[r2SCAN] Ca12Sr2Ba5 (P-1): total magnetic moment per atom = 0.00 Bohr magnetons per atom
[r2SCAN] AlAu3La (P6_3/mmc): number of electrons in occupied 3p states per Al atom = 2.4, occupied Al 3p band center relative to the Fermi level = -4.07 eV
[r2SCAN] PdSc6P2Se3 (C2/m): CIE L* = 61, a* value = -1, colour coordinate b* = -6, C*_ab = 6
[r2SCAN] YZr4Co5 (P4/mmm): average net Bader charge per Y atom = 1.44 e, average net Bader charge per Zr atom = 1.37 e, average net Bader charge per Co atom = -1.38 e